{"compound": "Co8 Ga7 Sc17", "space_group": "Fm-3m, cubic", "method": "r2SCAN meta-GGA", "density [g/cm³]": 5.04, "energy above competing phases [meV/atom]": 83, "cohesive energy [eV/atom]": 4.36, "states at Fermi level [per eV per atom]": 0.39}
{"compound": "Mn1 O6 Pb1 Te1", "space_group": "P312, trigonal", "method": "r2SCAN+U", "density [g/cm³]": 6.57, "energy above competing phases [meV/atom]": -54, "observed": "Mn1 O6 Pb1 Te1 (kuranakhite): density 6.7 g/cm³ (X-ray density)"}
{"compound": "BaZrSn", "space_group": "P4/nmm", "method": "r2SCAN+rVV10", "density [g/cm³]": 5.81, "energy above competing phases [meV/atom]": 158, "cohesive energy [eV/atom]": 4.42, "states at Fermi level [per eV per atom]": 0.83}
{"compound": "Au1 Cs1 Ga2 S4", "space_group": "P2/m, monoclinic", "method": "r2SCAN+rVV10", "density [g/cm³]": 4.19, "energy above competing phases [meV/atom]": 69, "cohesive energy [eV/atom]": 3.72}
{"compound": "B1 Cs2 In1 Te5", "space_group": "Cc, monoclinic", "method": "r2SCAN+rVV10", "density [g/cm³]": 4.80, "energy above competing phases [meV/atom]": 98, "cohesive energy [eV/atom]": 3.14}
{"compound": "rocksalt YN", "space_group": "Fm-3m, cubic", "method": "r2SCAN meta-GGA", "density [g/cm³]": 5.82, "energy above competing phases [meV/atom]": -335, "cohesive energy [eV/atom]": 6.42, "observed": "density 5.89 g/cm³ (X-ray density), cohesive energy 1197 kJ/mol, or 6.203 eV per atom (heats of formation)"}
{"compound": "Sc2ON2H2", "space_group": "P-3m1", "method": "vdW-DF-cx", "density [g/cm³]": 3.10, "energy above competing phases [meV/atom]": 176}
{"compound": "C1 N3 Ta4", "space_group": "P6_3/mmc, hexagonal", "method": "DFT (PBEsol)", "density [g/cm³]": 15.09, "energy above competing phases [meV/atom]": 32, "states at Fermi level [per eV per atom]": 0.22}
{"compound": "Be2 Ga1 N5 Si2", "space_group": "Cc, monoclinic", "method": "LAK", "density [g/cm³]": 3.94}
{"compound": "Ba2 H6 Mg1", "space_group": "P-3m1, trigonal", "method": "r2SCAN+rVV10", "density [g/cm³]": 4.05, "energy above competing phases [meV/atom]": -28, "cohesive energy [eV/atom]": 2.85}
{"compound": "Cu2 Hf1 I6", "space_group": "Pc, monoclinic", "method": "r2SCAN+rVV10", "density [g/cm³]": 5.59, "energy above competing phases [meV/atom]": 0, "cohesive energy [eV/atom]": 3.29}
{"compound": "B12 C4 Pt3 Ti11", "space_group": "P-3m1, trigonal", "method": "r2SCAN meta-GGA", "density [g/cm³]": 7.17, "energy above competing phases [meV/atom]": 56, "cohesive energy [eV/atom]": 6.77, "states at Fermi level [per eV per atom]": 0.17}
{"compound": "Ba3 Cu2 In2 O5 Se2", "space_group": "I4/mmm, tetragonal", "method": "r2SCAN meta-GGA", "density [g/cm³]": 6.66, "energy above competing phases [meV/atom]": -1, "cohesive energy [eV/atom]": 4.61}
{"compound": "Ga6 K1 Pt1", "space_group": "P4/mmm, tetragonal", "method": "r2SCAN meta-GGA", "density [g/cm³]": 6.85, "energy above competing phases [meV/atom]": 12, "cohesive energy [eV/atom]": 3.31, "states at Fermi level [per eV per atom]": 0.28}
{"compound": "Cd16 S15", "space_group": "I-43m, cubic", "method": "r2SCAN+rVV10", "density [g/cm³]": 4.99, "energy above competing phases [meV/atom]": 39, "cohesive energy [eV/atom]": 2.90}
{"compound": "Li2PrGe2", "space_group": "I4/mmm", "method": "r2SCAN meta-GGA", "density [g/cm³]": 4.99, "energy above competing phases [meV/atom]": 8, "states at Fermi level [per eV per atom]": 0.24}
{"compound": "Ag14 Cd6 Gd1 In1 Se14 Sn6 Te14", "space_group": "P1, triclinic", "method": "r2SCAN+rVV10", "density [g/cm³]": 5.98, "energy above competing phases [meV/atom]": 74, "cohesive energy [eV/atom]": 3.08}
{"compound": "UB6O12", "space_group": "Pc", "method": "r2SCAN meta-GGA", "density [g/cm³]": 3.46, "energy above competing phases [meV/atom]": 37, "cohesive energy [eV/atom]": 6.70}
{"compound": "Be1 Ge3 Hf1 Se1 Zr1", "space_group": "P4/nmm, tetragonal", "method": "r2SCAN meta-GGA", "density [g/cm³]": 8.00, "states at Fermi level [per eV per atom]": 0.13}
{"compound": "Ba1 Cu2 Pb6 S8", "space_group": "P4_332, cubic", "method": "r2SCAN meta-GGA", "density [g/cm³]": 6.74, "energy above competing phases [meV/atom]": 50, "cohesive energy [eV/atom]": 3.70}
{"compound": "C8 Sn2 Ti7 V2", "space_group": "R-3m, rhombohedral", "method": "r2SCAN meta-GGA", "density [g/cm³]": 5.77, "energy above competing phases [meV/atom]": 59, "cohesive energy [eV/atom]": 6.54, "states at Fermi level [per eV per atom]": 0.30}
{"compound": "Al2 As2 Te1 Zn1", "space_group": "Cmc2_1, orthorhombic", "method": "r2SCAN meta-GGA", "density [g/cm³]": 4.45, "energy above competing phases [meV/atom]": 42, "cohesive energy [eV/atom]": 3.34}
{"compound": "Bi1 Li4 Nb3 O12", "space_group": "R3, rhombohedral", "method": "r2SCAN meta-GGA", "density [g/cm³]": 5.45, "energy above competing phases [meV/atom]": 27, "cohesive energy [eV/atom]": 5.52}
{"compound": "AgHg", "space_group": "Pmma", "method": "r2SCAN meta-GGA", "density [g/cm³]": 13.07, "energy above competing phases [meV/atom]": 48, "cohesive energy [eV/atom]": 1.62, "states at Fermi level [per eV per atom]": 0.30}